DFT results

We ran r2SCAN on NiCa3P4 (space group Immm) (remark: metallic, and in good metals electrons carry most of the heat) and found that its B/G is 1.83, its longitudinal sound velocity v_L is 6.33 km/s, its shear wave velocity is 3.56 km/s, its average acoustic velocity is 3.96 km/s, its Debye characteristic temperature is 429 K and its κ_ph,min is 0.99 W/m-K. We ran r2SCAN on Ca3Si2As4 (space group P21/c) and found that its B/G is 1.38, its longitudinal sound velocity v_L is 5.38 km/s, its shear wave velocity is 3.27 km/s, its average acoustic velocity is 3.61 km/s, its Debye characteristic temperature is 374 K and its κ_ph,min is 0.80 W/m-K. When BaV(PO4)2 (space group C2/m) is calculated with r²SCAN+U, the B/G is 1.49, the longitudinal sound velocity v_L is 5.83 km/s, the shear wave velocity is 3.47 km/s, the average acoustic velocity is 3.84 km/s, the Debye characteristic temperature is 480 K and the κ_ph,min is 1.3 W/m-K. When Pt2MgSr2 (space group Immm) is calculated with r2SCAN (remark: metallic, and in good metals electrons carry most of the heat), the B/G is 2.13, the longitudinal sound velocity v_L is 3.61 km/s, the shear wave velocity is 1.94 km/s, the average acoustic velocity is 2.17 km/s, the Debye characteristic temperature is 222 K and the κ_ph,min is 0.49 W/m-K. When Rh3CaSi2 (space group Imma) is calculated with r2SCAN (remark: metallic, and in good metals electrons carry most of the heat), the B/G is 1.86, the longitudinal sound velocity v_L is 6.34 km/s, the shear wave velocity is 3.55 km/s, the average acoustic velocity is 3.95 km/s, the Debye characteristic temperature is 468 K and the κ_ph,min is 1.2 W/m-K. When BaMn3P3O12 (space group Imma) is calculated with r²SCAN+U, the B/G is 2.29, the longitudinal sound velocity v_L is 6.43 km/s, the shear wave velocity is 3.37 km/s, the average acoustic velocity is 3.77 km/s, the Debye characteristic temperature is 479 K and the κ_ph,min is 1.3 W/m-K. When Y2Pt3AuAl4 (space group P-4m2) is calculated with r2SCAN (remark: metallic, and in good metals electrons carry most of the heat), the B/G is 4.34, the longitudinal sound velocity v_L is 4.24 km/s, the shear wave velocity is 1.78 km/s, the average acoustic velocity is 2.01 km/s, the Debye characteristic temperature is 226 K and the κ_ph,min is 0.62 W/m-K. We ran r2SCAN on K2ZnSi (space group Cmcm) and found that its B/G is 1.93, its longitudinal sound velocity v_L is 3.72 km/s, its shear wave velocity is 2.06 km/s, its average acoustic velocity is 2.30 km/s, its Debye characteristic temperature is 219 K and its κ_ph,min is 0.45 W/m-K. When Ga3CuY4 (space group P4/mmm) is calculated with r2SCAN (remark: metallic, and in good metals electrons carry most of the heat), the B/G is 1.78, the longitudinal sound velocity v_L is 4.64 km/s, the shear wave velocity is 2.63 km/s, the average acoustic velocity is 2.92 km/s, the Debye characteristic temperature is 309 K and the κ_ph,min is 0.69 W/m-K. We ran r2SCAN on Tl3Ho5 (space group I4/mcm) (remark: metallic, and in good metals electrons carry most of the heat) and found that its B/G is 1.67, its longitudinal sound velocity v_L is 3.23 km/s, its shear wave velocity is 1.86 km/s, its average acoustic velocity is 2.07 km/s, its Debye characteristic temperature is 202 K and its κ_ph,min is 0.42 W/m-K. We ran r2SCAN on V3CrSe6 (space group P-1) and found that its B/G is 1.69, its longitudinal sound velocity v_L is 4.47 km/s, its shear wave velocity is 2.57 km/s, its average acoustic velocity is 2.85 km/s, its Debye characteristic temperature is 311 K and its κ_ph,min is 0.72 W/m-K. We ran r2SCAN on Sc2InO (space group Cmcm) (remark: metallic, and in good metals electrons carry most of the heat) and found that its B/G is 2.18, its longitudinal sound velocity v_L is 5.52 km/s, its shear wave velocity is 2.95 km/s, its average acoustic velocity is 3.29 km/s, its Debye characteristic temperature is 378 K and its κ_ph,min is 0.94 W/m-K. When BaTiIrO6 (space group P312) is calculated with r2SCAN, the B/G is 2.64, the longitudinal sound velocity v_L is 5.02 km/s, the shear wave velocity is 2.52 km/s, the average acoustic velocity is 2.82 km/s, the Debye characteristic temperature is 341 K and the κ_ph,min is 0.92 W/m-K. When CsWO2F3 (space group Imma) is calculated with r2SCAN, the B/G is 2.77, the longitudinal sound velocity v_L is 2.56 km/s, the shear wave velocity is 1.27 km/s, the average acoustic velocity is 1.42 km/s, the Debye characteristic temperature is 160 K and the κ_ph,min is 0.40 W/m-K. When Sc4AsTe4 (space group C2/m) is calculated with r²SCAN+rVV10 (remark: metallic, and in good metals electrons carry most of the heat), the B/G is 1.41, the longitudinal sound velocity v_L is 4.46 km/s, the shear wave velocity is 2.69 km/s, the average acoustic velocity is 2.98 km/s, the Debye characteristic temperature is 299 K and the κ_ph,min is 0.62 W/m-K. We ran r²SCAN+rVV10 on C7H7CoNO6 (space group C2/c) and found that its B/G is 2.34, its longitudinal sound velocity v_L is 5.22 km/s, its shear wave velocity is 2.72 km/s, its average acoustic velocity is 3.05 km/s, its Debye characteristic temperature is 433 K and its κ_ph,min is 1.3 W/m-K. When PtIrCa2Ge4 (space group Amm2) is calculated with r2SCAN (remark: metallic, and in good metals electrons carry most of the heat), the B/G is 2.32, the longitudinal sound velocity v_L is 3.85 km/s, the shear wave velocity is 2.02 km/s, the average acoustic velocity is 2.25 km/s, the Debye characteristic temperature is 250 K and the κ_ph,min is 0.61 W/m-K. We ran r2SCAN on Y2SiAs (space group Cmcm) (remark: metallic, and in good metals electrons carry most of the heat) and found that its B/G is 1.49, its longitudinal sound velocity v_L is 5.64 km/s, its shear wave velocity is 3.35 km/s, its average acoustic velocity is 3.71 km/s, its Debye characteristic temperature is 386 K and its κ_ph,min is 0.84 W/m-K. We ran r2SCAN on Ag2Te4O11 (space group P-1) and found that its B/G is 2.29, its longitudinal sound velocity v_L is 4.68 km/s, its shear wave velocity is 2.46 km/s, its average acoustic velocity is 2.75 km/s, its Debye characteristic temperature is 346 K and its κ_ph,min is 0.96 W/m-K. When Sc5YP6 (space group C2/m) is calculated with r2SCAN (remark: metallic, and in good metals electrons carry most of the heat), the B/G is 1.47, the longitudinal sound velocity v_L is 7.32 km/s, the shear wave velocity is 4.37 km/s, the average acoustic velocity is 4.84 km/s, the Debye characteristic temperature is 535 K and the κ_ph,min is 1.2 W/m-K. When ZnPd2Mn (space group I4/mmm) is calculated with r2SCAN (remark: metallic, and in good metals electrons carry most of the heat), the B/G is 2.43, the longitudinal sound velocity v_L is 4.92 km/s, the shear wave velocity is 2.54 km/s, the average acoustic velocity is 2.84 km/s, the Debye characteristic temperature is 348 K and the κ_ph,min is 0.94 W/m-K. When Cu2Ni9Nb (space group P4/mmm) is calculated with r2SCAN (remark: metallic, and in good metals electrons carry most of the heat), the B/G is 2.40, the longitudinal sound velocity v_L is 5.96 km/s, the shear wave velocity is 3.09 km/s, the average acoustic velocity is 3.46 km/s, the Debye characteristic temperature is 460 K and the κ_ph,min is 1.4 W/m-K. When Co3U2Si (space group P63/mmc) is calculated with r2SCAN (remark: metallic, and in good metals electrons carry most of the heat), the B/G is 2.19, the longitudinal sound velocity v_L is 4.72 km/s, the shear wave velocity is 2.51 km/s, the average acoustic velocity is 2.81 km/s, the Debye characteristic temperature is 346 K and the κ_ph,min is 0.93 W/m-K. We ran r2SCAN on Cu3RhY4 (space group Pmm2) (remark: metallic, and in good metals electrons carry most of the heat) and found that its B/G is 3.22, its longitudinal sound velocity v_L is 4.17 km/s, its shear wave velocity is 1.95 km/s, its average acoustic velocity is 2.20 km/s, its Debye characteristic temperature is 236 K and its κ_ph,min is 0.58 W/m-K.